1. InGaAsSb [R3m]: GGA-PBE cell volume per atom 29.8 Å³/atom
2. Nb3MoCo8 [P-4m2], at 6 GPa: GGA-PBE lattice constant a 4.700 Å, lattice constant c 6.648 Å, mass density 9.567 g/cm^3, avg. NN distance r_NN 2.464 Å, minimum distance from Nb to its nearest neighbors 2.689 Å, d_max from Nb to its first coordination shell 2.919 Å
3. trigonal ordered GaTe₀.₂₅Se₀.₂₅S₀.₅ [P3m1, No. 156]: DFT-LDA cell volume per atom 23.5 Å³/atom
4. cubic Mo₃Ag intermetallic [Pm3̄n, No. 223]: PET-OMat-S (machine-learned potential) softest optical mode frequency at q = 0 (negative if unstable) 76.77 cm-1